First-principles data

compound  symmetry  system  theory  remark  E_surf [J/m2]  experimental value
β-GaN  -  (1 1 0)-oriented surface, 9.5 Å thick  r2SCAN  doubtful: it includes the strain energy of another functional's geometry  2.2  -
α-quartz-type BeF₂  -  (0001)-oriented surface, 8.8 Å thick  PBE+D3  doubtful: it includes the strain energy of another functional's geometry  0.9  -
ZrNbN2  P-6m2  (11-20) surface, 9.2 Å film  PBE  -  2.3  -
PtNiGe2  Pmc21  (010) surface, 11.9 Å film  PET-OMat-S (machine-learned potential)  -  1.4  -
rock salt BaO  -  (1 1 0)-oriented surface, 11.9 Å thick  PBE  -  0.7  -
MoSi2-type FeAl2  I4/mmm  (100) surface, 4.5 Å film  PBE  doubtful  2.5  -
marcasite RuP₂  -  (1 0 0)-oriented surface, 10.2 Å thick  CHGNet 0.3.0 (machine-learned potential)  -  1.1  -
PdNi  P-6m2  (11-20) surface, 8.1 Å film  MEAM (force field)  -  1.6  -
α-Zr  P6₃/mmc  (112̄0)-oriented surface, 8.1 Å thick  PET-OMAD-S (machine-learned potential)  -  1.8  Zr (α (hcp), P63/mmc): mean surface energy = 1.9 J/m²
L12 Fe3Pd  Pm-3m  (111) surface, 6.5 Å film  EAM (force field)  -  1.4  -
SrSnS₃  Pnma  (0 1 0)-oriented surface, 5.8 Å thick  MACE-MPA-0 (machine-learned potential)  -  0.3  -
α-WO₃  P4/ncc  (1 0 0)-oriented surface, 7.9 Å thick  PET-MAD-S 1.6 (machine-learned potential)  -  0.9  -
Pt₃Cd  Pm3̄m  (1 1 1)-oriented surface, 11.5 Å thick  PET-OMat-S (machine-learned potential)  -  1.1  -
Al3P2As  P3m1  (11-20) surface, 9.9 Å film  MACE-MPA-0 (machine-learned potential)  -  0.8  -
GaAlNP  P3m1  (112̄0)-oriented surface, 8.6 Å thick  WC  doubtful: it includes the strain energy of another functional's geometry  0.4  -
In₂GaP₂As  Imm2  (0 1 0)-oriented surface, 18.3 Å thick  PBE  doubtful: it includes the strain energy of another functional's geometry  0.6  -
MgZnO2  R-3m  (11-20) surface, 9.1 Å film  PET-OMat-S (machine-learned potential)  -  1.7  -
Ga₂AlAs₂Sb  P3m1  (112̄0)-oriented surface, 10.4 Å thick  rSCAN  doubtful: it includes the strain energy of another functional's geometry  0.6  -
MgCdSe₂  R3̄m  (112̄0)-oriented surface, 7.9 Å thick  SevenNet-0 (machine-learned potential)  -  0.4  -
PtTe₂  P3̄m1  (101̄0)-oriented surface, 14.0 Å thick  PET-OMat-S (machine-learned potential)  -  0.6  -
Cu₃Ni  Pm3̄m  (1 1 1)-oriented surface, 8.2 Å thick  r2SCAN+rVV10  doubtful: it includes the strain energy of another functional's geometry  2.0  -
wurtzite InN  P63mc  (11-20) surface, 7.1 Å film  RPBE  doubtful: it includes the strain energy of another functional's geometry  1.1  -
FeB-type HfSi  Pnma  (0 0 1)-oriented surface, 7.8 Å thick  LDA  -  2.7  -
rock salt HfN  -  (1 1 0)-oriented surface, 11.3 Å thick  LDA  -  3.4  -
Cu₂O  Pn3̄m  (1 1 1)-oriented surface, 4.9 Å thick  PET-OMat-S (machine-learned potential)  -  0.8  -
InGa₂As₃  Imm2  (1 0 0)-oriented surface, 8.1 Å thick  PBE  doubtful: the cell isn't fully relaxed  0.5  -
PdF₄  I4₁md  (1 0 0)-oriented surface, 9.9 Å thick  PBEsol  -  0.6  -
B19 TiPt  Pmma  (0 0 1)-oriented surface, 14.5 Å thick  PBE  doubtful: it includes the strain energy of another functional's geometry  1.9  -
ZrWTe₈  P422  (1 0 0)-oriented surface, 19.4 Å thick  PBEsol  -  0.2  -
SnCdTe2  R-3m  (11-20) surface, 8.6 Å film  LDA  -  0.4  -
LuAu2In  Fm-3m  (110) surface, 9.8 Å film  r2SCAN  doubtful: it includes the strain energy of another functional's geometry  1.0  -
PdNiGeSi  Pmn21  (010) surface, 10.9 Å film  PBE  doubtful: it includes the strain energy of another functional's geometry  1.3  -